Formula; Case; Method; Remark; Result
AlF3 adsorbate on Al3Ta(110), Al-terminated; -; rev-vdW-DF2; this method missed its lab check; "adsorption energy (negative if bound) -2.39 eV; formation energy (against Al(s), HF(g) and H2(g)) -6.11 eV"
CH3 adsorbed on Al/Ni-terminated NiAl(110) precovered with 8.5 CH3 per nm²; 0.94 nm² cell; RPBE//rev-vdW-DF2; the same calculation in rev-vdW-DF2 missed its lab check on clean surfaces; "adsorption energy (negative if bound) 0.04 eV; change in adsorption energy from the clean surface (positive if weaker) 1.15 eV"